DFT (r2SCAN) run on D024 Pt3Hf finished: elastic shear modulus = 114 GPa, tensile modulus = 296 GPa
DFT (r2SCAN) run on tetragonal MnCaSi [No. 129] finished: elastic shear modulus = 46 GPa, tensile modulus = 108 GPa
r²SCAN+rVV10 run on monoclinic Sn2Hg3Rb2S8 [No. 14] finished: elastic shear modulus = 9 GPa, tensile modulus = 23 GPa
DFT (r2SCAN) run on orthorhombic Cu10YLa [No. 47] finished: elastic shear modulus = 40 GPa, tensile modulus = 108 GPa
DFT (r2SCAN) run on Zr4AsTe5 [C2/m] finished: elastic shear modulus = 19 GPa, tensile modulus = 46 GPa
DFT-PBEsol run on orthorhombic V12Ge3Sb [No. 47] finished: elastic shear modulus = 66 GPa, tensile modulus = 178 GPa
DFT (r2SCAN) run on hexagonal AlPtLu [No. 189] finished: elastic shear modulus = 44 GPa, tensile modulus = 117 GPa
DFT (r2SCAN) run on tetragonal In7CdK2 [No. 115] finished: elastic shear modulus = 16 GPa, tensile modulus = 41 GPa
DFT (r2SCAN) run on monoclinic Nb3InO9 [No. 9] finished: elastic shear modulus = 63 GPa, tensile modulus = 161 GPa
r²SCAN+U run on tetragonal Fe8MnZn3O16 [No. 115] finished: elastic shear modulus = 72 GPa, tensile modulus = 192 GPa
r²SCAN+D4 run on Li5BiS4 [Immm] finished: elastic shear modulus = 25 GPa, tensile modulus = 63 GPa
DFT (r2SCAN) run on orthorhombic CoHf4N2 [No. 63] finished: elastic shear modulus = 130 GPa, tensile modulus = 320 GPa
DFT (r2SCAN) run on cubic Ta2BaKO6 [No. 225] finished: elastic shear modulus = 120 GPa, tensile modulus = 301 GPa
DFT (r2SCAN) run on Rb2SiS3 [C2/m] finished: elastic shear modulus = 8 GPa, tensile modulus = 21 GPa
r²SCAN+U run on monoclinic W2SrO6 [No. 12] finished: elastic shear modulus = 40 GPa, tensile modulus = 105 GPa
DFT (r2SCAN) run on triclinic V2Si2O7 [No. 2] finished: elastic shear modulus = 79 GPa, tensile modulus = 207 GPa
DFT (r2SCAN) run on PtBiSb [P213] finished: elastic shear modulus = 47 GPa, tensile modulus = 123 GPa
DFT (r2SCAN) run on cubic Al7Cu16Ho6 [No. 225] finished: elastic shear modulus = 60 GPa, tensile modulus = 151 GPa
DFT (r2SCAN) run on orthorhombic PdRb3O2 [No. 58] finished: elastic shear modulus = 11 GPa, tensile modulus = 28 GPa
DFT (r2SCAN) run on Nb4W5 [I4/mmm] finished: elastic shear modulus = 92 GPa, tensile modulus = 247 GPa
DFT (r2SCAN) run on trigonal Nb2ScC3 [No. 164] finished: elastic shear modulus = 194 GPa, tensile modulus = 465 GPa
r²SCAN+U run on monoclinic Au2NiGeO4 [No. 10] finished: elastic shear modulus = 60 GPa, tensile modulus = 162 GPa
r²SCAN+rVV10 run on orthorhombic PtRb2As2 [No. 63] finished: elastic shear modulus = 12 GPa, tensile modulus = 31 GPa
DFT (r2SCAN) run on B33 AlZr finished: elastic shear modulus = 74 GPa, tensile modulus = 184 GPa